{"formula": "NdHfSbO6", "sg": "P312", "xc": "DFT-HSE06", "density [g/cm³]": 7.12, "energy above competing phases [meV/atom]": 39}
{"formula": "Ti2O3", "sg": "Cc", "xc": "r2SCAN+U", "shear modulus [GPa]": 78, "Young's modulus [GPa]": 195, "lab value": "Ti2O3 (α-Al2O3 type, R-3c): shear modulus = 94.51 GPa (296 K, Hill average of single-crystal constants, ultrasonic pulse)"}
{"formula": "tetragonal Al4Ti5Si", "sg": "P4/m", "xc": "DFT-r2SCAN", "energy of formation [eV/atom]": -0.48}
{"formula": "triclinic Ba7Sr6HgO28", "sg": "P-1", "case": "(011) face", "xc": "DFT-r2SCAN", "remark": "may be polar", "surface energy [J/m2]": 0.56}
{"formula": "rhombohedral InDy2TlSe4", "sg": "R-3m", "xc": "DFT-HSE06", "remark": "4f levels left out", "computed least direct gap [eV]": 2.25, "computed band gap with spin-orbit coupling [eV]": 1.34}
{"formula": "Ba2Zn", "sg": "I4/mmm", "xc": "DFT-PBEsol", "net moment [μB/atom]": 0.00}
{"formula": "tetragonal GaFe", "sg": "P4/mmm", "case": "(101) face", "xc": "DFT-r2SCAN", "work function [eV]": 4.62}
{"formula": "monoclinic BiRhSb", "sg": "P2_1/c", "xc": "r2SCAN+rVV10", "bulk modulus [GPa]": 107}
{"formula": "trigonal SnAuF9", "sg": "P-3", "xc": "r2SCAN+rVV10", "volume [Å³/atom]": 12.7}
{"formula": "Sc2MnAl3", "sg": "P63/mmc", "xc": "DFT-r2SCAN", "volume [Å³/atom]": 17.7}
{"formula": "cubic AlCrMn2", "sg": "Fm-3m", "case": "(110) face", "xc": "DFT-r2SCAN", "surface energy [J/m2]": 1.61}
{"formula": "LaAlBr6", "sg": "P-1", "xc": "r2SCAN+U ΔSCF", "Stokes shift of Ce³⁺ [eV]": 0.16}